Computed values

We ran DFT-r2SCAN on Pb3Sn2Se4Te(11-20) (R3m) (slab thickness = 8.6 Å) and found that its ionization potential is 4.60 eV.
We ran DFT-r2SCAN on a sulfur atom occupying an oxygen lattice site (site 2 of 8) in W3AlO8 (P-1) (on 1 of 32 sublattice sites) and found that its substitution energy E_sub is 4.62 eV.
We ran optPBE-vdW on a neutral gallium-on-magnesium antisite in Mg2Ga5 (I4/mmm) (supercell of 28 atoms) (remark: doubtful) and found that its DOS near EF (about ±0.4 eV) is 0.289 states/eV per atom.
When a zinc atom occupying a silver lattice site (3-fold site) in Ag4TeO4S (P213) (on 1 of 16 sublattice sites) is calculated with vdW-DF2, the calculated largest gap near EF is 0.814 eV and the calculated occupied-unoccupied gap is 0.000 eV.
When Sc3Rh2In3 (P-62m) is calculated with rev-vdW-DF2, the DOS near EF (about ±0.4 eV) is 0.632 states/eV per atom.
We ran TM on a rhodium atom occupying a cobalt lattice site (site 3 of 6) in IrCo11 (P-6m2) (9.09% Rh doping) and found that its DOS near EF (about ±0.4 eV) is 1.012 states/eV per atom, its spin polarization near EF is -39.64 %, its net spin magnetisation per cell is 17.44 μ_B and its largest local spin magnetic moment μ_spin is 1.789 μ_B.
When a tellurium atom occupying a bromine lattice site in C2NH8Br (P21/m) (on 1 of 4 sublattice sites) is calculated with r2SCAN+D3(BJ), the net spin magnetisation per cell is 1 μ_B and the largest local spin magnetic moment μ_spin is 0.418 μ_B.
When Cd substituting for V in A15 V3Au (Pm-3n) (1 in 24) is calculated with r2SCAN+SOC, the DOS near EF (about ±0.4 eV) is 1.217 states/eV per atom.
We ran DFT-HSE06 on a neutral oxygen vacancy (1-fold site) in CaNi2P2O8 (R-3) (supercell of 52 atoms) and found that its calculated largest gap near EF is 3.679 eV, its calculated occupied-unoccupied gap is 3.679 eV, its net spin magnetisation per cell is 0.000 μ_B and its largest local spin magnetic moment μ_spin is 1.760 μ_B.
When a manganese atom occupying a niobium lattice site in D022 NbAl3 (on 1 of 9 sublattice sites) is calculated with PBEsol+DMFT, the maximum dynamically screened moment of a d shell in the paramagnetic state is 2.165 μ_B and the largest instantaneous d-shell magnetic moment is 2.659 μ_B.
We ran DFT (LDA) on the (11-20) surface of CuSnSb (P3m1) (10.1 Å film) and found that its workfunction is 4.63 eV.
When a neutral sulfur vacancy (site 1 of 2) in La4PtSeS2 (P2/m) (32-atom supercell, referenced to the pure elements) is calculated with DFT-r2SCAN, the formation energy E_f is 5.41 eV.
We ran DFT-HSE06 on WMo2O6(001) (P42/mnm) (slab thickness = 8.1 Å) and found that its workfunction is 3.17 eV.
When the (010) surface of TiTaO4 (P2/c) (16.9 Å film) is calculated with DFT-HSE06 (remark: doubtful), the E_vac − E_CBM is 3.52 eV.
We ran DFT-HSE06 on TiPt8 (I4/mmm) and found that its DOS near EF (about ±0.4 eV) is 0.663 states/eV per atom.
We ran PET-OMAD-S (machine-learned potential) on In3BN4 (P63mc) and found that its formation energy from the elements is -0.14 eV/atom.
When the (100) surface of Pd6Au2Ag (C2/m) (8.4 Å film) is calculated with DFT-r2SCAN, the DOS near EF (about ±0.2 eV) is 1.300 states/eV per atom.
We ran mBEEF on Y3NiIn3Sn2(10-10) (P-62m) (slab thickness = 6.5 Å) (remark: doubtful) and found that its workfunction is 3.78 eV.
When TiSTe (P2/m) is calculated with r2SCAN+rVV10 (remark: doubtful: it includes the strain energy of another functional's geometry), the formation energy from the elements is -1.19 eV/atom.
When a gallium atom occupying a zinc lattice site (10-fold site) in LuZn12 (C2/m) (on 1 of 24 sublattice sites) is calculated with N12 (remark: doubtful: it includes the strain energy of another functional's geometry), the substitution energy E_sub is 0.01 eV.
When Hf5TaFe4(101) (P4/mmm) (slab thickness = 9.2 Å) is calculated with DFT-r2SCAN, the DOS near EF (about ±0.2 eV) is 0.607 states/eV per atom.
When YGeBi(001) (Cmcm) (slab thickness = 8.3 Å) is calculated with DFT-PBEsol, the surface energy σ is 0.82 J/m^2.
We ran BEEF-vdW on the (10-10) surface of Ru3Ir2Co (P-3m1) (4.6 Å film) (remark: doubtful: it includes the strain energy of another functional's geometry) and found that its surface energy σ is 2.77 J/m^2.
When a neutral Se-on-B antisite in Y5BSe4 (I4/m) (40-atom cell, from the pure elements) is calculated with PET-MAD-S 1.6 (machine-learned potential), the formation energy E_f is -2.90 eV.
When the (0001) surface of Pt7Pd2 (P-31m) (6.8 Å film) is calculated with DFT-HSE06 (remark: doubtful: it includes the strain energy of another functional's geometry), the surface energy σ is 1.58 J/m^2.
We ran SevenNet-0 (machine-learned potential) on Ca4AgAuCu8As6 (I-42m) and found that its volume is 18.0 Å^3/atom.
We ran EAM (force field) on the (010) surface of Mg2Cu (Fddd) (6.7 Å film) and found that its surface energy σ is 0.66 J/m^2.
We ran DFT-PBEsol on MgNd2Ni2(100) (P4/mbm) (slab thickness = 3.7 Å) and found that its surface energy σ is 1.10 J/m^2.
We ran PET-OMat-S (machine-learned potential) on Li2ZrCoCu2Al3 (Amm2) and found that its VRH shear modulus G is 30.37 GPa, its isotropic Young's modulus in the Voigt–Reuss–Hill (VRH) scheme is 81.18 GPa, its highest zone-center phonon frequency of the computed cell is 386.7 cm-1, its Hill-averaged Poisson ratio is 0.337, its vL (polycrystal) is 5.156 km s⁻¹ and its S-wave velocity of the polycrystalline material is 2.558 km s⁻¹.
When CaYCuTe3(010) (P21/m) (slab thickness = 4.2 Å) is calculated with r2SCAN+rVV10+SOC, the E_vac − E_CBM is 3.41 eV.
When Ge8Ru2AsP7 (P1) (close pair) is calculated with rev-vdW-DF2 (remark: doubtful: it includes the strain energy of another functional's geometry), the E(pair) − E(isolated defects) is 0.008 eV.
When Ni3PtPd3Al (C2/c) is calculated with DFT-PBEsol (remark: doubtful), the DOS near EF (about ±0.4 eV) is 1.130 states/eV per atom.